| crystal | symmetry | method | result |
|---|---|---|---|
| rhombohedral NaSiP | R3m, #160 | DFT (PBE) | maximum eigenvalue of the hole effective-mass tensor 1.87 mₑ; valence-band DOS effective mass 3.55 mₑ; splitting between the top two valence bands at the VBM 2.34 eV; smallest energy separation to the next band among states near the valence band maximum 1.59 eV; hole Fermi surface complexity factor 19.2 |
| Li2BeGe | R3m | DFT (PBEsol) | net spin moment 0.00 μB per atom |
| orthorhombic Ba2CdSe3 | Pnma, #62 | r²SCAN+rVV10 | crystal density 5.55 g/cc; E_compound − E_competing phases -30 meV per atom; cohesive energy 4.17 eV/atom |
| monoclinic RbTaO3 | C2/m | r²SCAN, of the electrons alone, at long wavelengths | optical refractive index 1.862; birefringence 0.153 |
| rhombohedral ordered Rb0.5Li0.5GeI3 | R3, #146 | r2SCAN meta-GGA | formation energy per atom -0.77 eV/atom |
| hexagonal Sr5As3 | P63/mcm, #193 | r²SCAN+rVV10 | formation energy per atom -1.29 eV/atom |
| cubic Ca2HgGa | Fm-3m, #225 | r2SCAN meta-GGA | lowest intraband plasma frequency over all polarization directions 6.02 eV; ħω_p (largest principal component) 6.02 eV; root-mean-square Fermi speed ⟨v_F²⟩^(1/2) 8.36 10⁵ m/s; resistivity scaling figure of merit ρ_0 × λ 12.2 10⁻¹⁶ Ω m²; resistivity–mean free path product along the most favorable axis 12.2 10⁻¹⁶ Ω m²; resistivity–mean free path product along the least favorable axis 12.2 10⁻¹⁶ Ω m² |
| tetragonal Na2Sr2Pd | I4/mmm, #139 | r2SCAN meta-GGA | optical transmission window width above the lowest-energy plasmon 0.00 eV; width of the hyperbolic energy window 0.00 eV; chroma C* 16; L* 87; CIE a* -2; CIELAB b* 16 |